Calculated properties

Within ωB97M-V/SMD//B3LYP-D4, the aqueous-phase Cl2 oxidation of the Si(SiH3)(OH)2-SiH3 cluster model of Si at its Si-Si bond (+3 explicit H2O, 1 M etchant, 1-step oxidation) (remark: this method missed its lab check) is found to have a ΔE‡_elec(gas) contribution to ΔG‡ (25 °C) of 9.1 kJ mol⁻¹, a solvation contribution to the Gibbs free energy of activation (implicit solvent, 25 °C) of -1.9 kJ mol⁻¹, a zero-point energy contribution to the Gibbs free energy of activation at 25 °C of 7.1 kJ mol⁻¹, a thermal enthalpy term ΔH‡_therm of the Gibbs energy of activation at 25 °C of -1.0 kJ mol⁻¹ and an entropic component of the activation free energy (−TΔS, 25 °C) of 55.6 kJ mol⁻¹.
aqueous hydrolysis of the Si–O bond in the Ga silicate model cluster SiF3-OGa(OH)2(H2O) with the assistance of H3PO4 (associative attack at 1 molar etchant, with 3 more water molecules included explicitly) was studied in ωB97M-V/SMD//B3LYP-D4 (remark: this method missed its lab check; the vibrations don't confirm a saddle; the metal has fewer neighbors than in many solids, so may react far more easily than its film; the metal may hold too few waters; forms with a further bridge, which can be much lower, were left out), where its ΔE‡_elec(gas) contribution to ΔG‡ (25 °C) equals -20.5 kJ mol⁻¹, its solvation contribution to the Gibbs free energy of activation (implicit solvent, 25 °C) equals 67.4 kJ mol⁻¹, its zero-point energy contribution to the Gibbs free energy of activation at 25 °C equals -9.3 kJ mol⁻¹, its thermal enthalpy term ΔH‡_therm of the Gibbs energy of activation at 25 °C equals 3.6 kJ mol⁻¹ and its entropic component of the activation free energy (−TΔS, 25 °C) equals -9.9 kJ mol⁻¹.
Within ωB97M-V/SMD//B3LYP-D4, the aqueous cleavage of the Ti-N bond of Ti(OH)3-NHTi(OH)3 (a cluster model of the oxidised surface of a nitride of Ti) by H2SO4 (3 further explicit waters, etchant at 1 mol/L, its parts already together, a path on which the metal first binds the new group) (remark: this method missed its lab check; the metal has fewer neighbors than in many solids, so may react far more easily than its film; the metal may hold too few waters; ωB97M-V's barriers on metals are below measured ones; forms with a further bridge, which can be much lower, were left out) is found to have a ΔE‡_elec(gas) contribution to ΔG‡ (25 °C) of 124.9 kJ mol⁻¹, a solvation contribution to the Gibbs free energy of activation (implicit solvent, 25 °C) of -78.2 kJ mol⁻¹, a zero-point energy contribution to the Gibbs free energy of activation at 25 °C of -13.8 kJ mol⁻¹, a thermal enthalpy term ΔH‡_therm of the Gibbs energy of activation at 25 °C of 2.8 kJ mol⁻¹ and an entropic component of the activation free energy (−TΔS, 25 °C) of -6.3 kJ mol⁻¹.
Within ωB97M-V/SMD//B3LYP-D4, the Si–H bond-breaking reaction of the model silicon cluster Si(SiH3)3-H with OH⁻ in water (associative attack at 1 molar etchant, with 4 more water molecules included explicitly) (remark: this method missed its lab check) is found to have a ΔE‡_elec(gas) contribution to ΔG‡ (25 °C) of -20.0 kJ mol⁻¹, a solvation contribution to the Gibbs free energy of activation (implicit solvent, 25 °C) of 44.1 kJ mol⁻¹, a zero-point energy contribution to the Gibbs free energy of activation at 25 °C of -2.9 kJ mol⁻¹, a thermal enthalpy term ΔH‡_therm of the Gibbs energy of activation at 25 °C of -0.2 kJ mol⁻¹ and an entropic component of the activation free energy (−TΔS, 25 °C) of 55.0 kJ mol⁻¹.
HCl attack on an AlCl2(H2O)-AsH2 cluster representing AlAs with Al–As bond rupture in aqueous medium (with 3 extra waters treated explicitly, 1 mol L⁻¹ preassembled etchant, metal first coordinates the incoming group) was studied in ωB97M-V/SMD//B3LYP-D4 (remark: this method missed its lab check; the metal has fewer neighbors than in many solids, so may react far more easily than its film; the metal may hold too few waters; ωB97M-V's barriers on metals are below measured ones), where its ΔE‡_elec(gas) contribution to ΔG‡ (25 °C) equals 45.8 kJ mol⁻¹, its solvation contribution to the Gibbs free energy of activation (implicit solvent, 25 °C) equals 0.5 kJ mol⁻¹, its zero-point energy contribution to the Gibbs free energy of activation at 25 °C equals 0.3 kJ mol⁻¹, its thermal enthalpy term ΔH‡_therm of the Gibbs energy of activation at 25 °C equals -1.2 kJ mol⁻¹ and its entropic component of the activation free energy (−TΔS, 25 °C) equals 2.1 kJ mol⁻¹.
the aqueous cleavage of the Si-O bond of Si(CH3)2-O in the ring Si(CH3)2O(SiH2O) (a cluster model of a low-k organosilicate) by HF with H3O⁺ (3 more waters included explicitly, 1 mol dm⁻³ etchant with its components already associated, proceeds associatively) was studied in ωB97M-V/SMD//B3LYP-D4 (remark: this method missed its lab check), where its ΔE‡_elec(gas) contribution to ΔG‡ (25 °C) equals -45.1 kJ mol⁻¹, its solvation contribution to the Gibbs free energy of activation (implicit solvent, 25 °C) equals 17.7 kJ mol⁻¹, its zero-point energy contribution to the Gibbs free energy of activation at 25 °C equals 10.4 kJ mol⁻¹, its thermal enthalpy term ΔH‡_therm of the Gibbs energy of activation at 25 °C equals 0.3 kJ mol⁻¹ and its entropic component of the activation free energy (−TΔS, 25 °C) equals 52.9 kJ mol⁻¹.
H3PO4-induced Si-Br cleavage in Si(SiH3)3-Br (halogen-etched Si cluster model, aqueous) (associative attack at 1 molar etchant, with 3 more water molecules included explicitly) was studied in ωB97M-V/SMD//B3LYP-D4 (remark: this method missed its lab check), where its ΔE‡_elec(gas) contribution to ΔG‡ (25 °C) equals -30.9 kJ mol⁻¹, its solvation contribution to the Gibbs free energy of activation (implicit solvent, 25 °C) equals -6.6 kJ mol⁻¹, its zero-point energy contribution to the Gibbs free energy of activation at 25 °C equals 6.3 kJ mol⁻¹ and its thermal enthalpy term ΔH‡_therm of the Gibbs energy of activation at 25 °C equals -1.0 kJ mol⁻¹.
acid hydrolysis of the Mo–O bond in the MoO3 cluster model MoO2(OH)-OMoO2OH by aqueous H3O⁺ (without additional explicit water molecules, etchant 1 mol L⁻¹, hydrolysis route) was studied in ωB97M-V/SMD//B3LYP-D4 (remark: this method missed its lab check; rough, as its top isn't a saddle; the metal has fewer neighbors than in many solids, so may react far more easily than its film; the metal may hold too few waters; with so few waters the barrier may be far off; ωB97M-V's barriers on metals are below measured ones; forms with a further bridge, which can be much lower, were left out), where its ΔE‡_elec(gas) contribution to ΔG‡ (25 °C) equals -76.2 kJ mol⁻¹, its solvation contribution to the Gibbs free energy of activation (implicit solvent, 25 °C) equals 77.1 kJ mol⁻¹, its zero-point energy contribution to the Gibbs free energy of activation at 25 °C equals 3.9 kJ mol⁻¹, its thermal enthalpy term ΔH‡_therm of the Gibbs energy of activation at 25 °C equals -2.0 kJ mol⁻¹ and its entropic component of the activation free energy (−TΔS, 25 °C) equals 41.0 kJ mol⁻¹.
Within ωB97M-V/SMD//B3LYP-D4, the aqueous cleavage of the Si-Ge bond of Si(OH)3-GeH3 (a cluster model of SiGe) by OH⁻ with N(CH3)4⁺ (3 further explicit waters, etchant at 1 mol/L, its parts already together, associative path) (remark: this method missed its lab check; ωB97M-V's barriers for Ge and SiGe are far above those from measured etch rates) is found to have a ΔE‡_elec(gas) contribution to ΔG‡ (25 °C) of 74.9 kJ mol⁻¹, a solvation contribution to the Gibbs free energy of activation (implicit solvent, 25 °C) of -30.0 kJ mol⁻¹, a zero-point energy contribution to the Gibbs free energy of activation at 25 °C of 1.4 kJ mol⁻¹, a thermal enthalpy term ΔH‡_therm of the Gibbs energy of activation at 25 °C of -4.7 kJ mol⁻¹ and an entropic component of the activation free energy (−TΔS, 25 °C) of 14.4 kJ mol⁻¹.
the aqueous cleavage of the Si-N bond of Si(NH2)(OH)2-NH2 (a cluster model of silicon nitride) by water (helped by NH3) (3 further explicit waters, etchant at 1 mol/L, associative path) was studied in ωB97M-V/SMD//B3LYP-D4 (remark: this method missed its lab check; ωB97M-V's Si-N barriers are far below those from measured etch rates), where its ΔE‡_elec(gas) contribution to ΔG‡ (25 °C) equals -0.8 kJ mol⁻¹, its solvation contribution to the Gibbs free energy of activation (implicit solvent, 25 °C) equals -11.1 kJ mol⁻¹, its zero-point energy contribution to the Gibbs free energy of activation at 25 °C equals 13.2 kJ mol⁻¹, its thermal enthalpy term ΔH‡_therm of the Gibbs energy of activation at 25 °C equals -0.5 kJ mol⁻¹ and its entropic component of the activation free energy (−TΔS, 25 °C) equals 50.6 kJ mol⁻¹.
Si–O bond cleavage by aqueous H2PO4⁻ in the low-k organosilicate cluster model Si(OSiH3)(CH3)2-OSiH3 (associative attack at 1 molar etchant, with 3 more water molecules included explicitly) was studied in ωB97M-V/SMD//B3LYP-D4 (remark: this method missed its lab check), where its ΔE‡_elec(gas) contribution to ΔG‡ (25 °C) equals -112.1 kJ mol⁻¹, its solvation contribution to the Gibbs free energy of activation (implicit solvent, 25 °C) equals 138.0 kJ mol⁻¹, its zero-point energy contribution to the Gibbs free energy of activation at 25 °C equals 2.4 kJ mol⁻¹, its thermal enthalpy term ΔH‡_therm of the Gibbs energy of activation at 25 °C equals -1.9 kJ mol⁻¹ and its entropic component of the activation free energy (−TΔS, 25 °C) equals 60.3 kJ mol⁻¹.
Within ωB97M-V/SMD//B3LYP-D4, the aqueous cleavage of the Si-N bond of Si(OPO(OH)2)(OH)2-NHSiH3 (a cluster model of nitride in phosphoric acid) by H2F3⁻ (associative attack at 1 molar etchant, with 3 more water molecules included explicitly) (remark: this method missed its lab check; ωB97M-V's Si-N barriers are far below those from measured etch rates) is found to have a ΔE‡_elec(gas) contribution to ΔG‡ (25 °C) of 34.6 kJ mol⁻¹, a solvation contribution to the Gibbs free energy of activation (implicit solvent, 25 °C) of -18.2 kJ mol⁻¹, a zero-point energy contribution to the Gibbs free energy of activation at 25 °C of -0.6 kJ mol⁻¹, a thermal enthalpy term ΔH‡_therm of the Gibbs energy of activation at 25 °C of 0.1 kJ mol⁻¹ and an entropic component of the activation free energy (−TΔS, 25 °C) of 1.5 kJ mol⁻¹.